With HSE06, we obtain for Mg2 Pa1 Se6 Tl3 [C2/m] a calculated band gap of 1.79 eV.
Calculations on Ba1 Mn1 N2 [Cmce] with HSE06 yield a calculated band gap of 0.00 eV.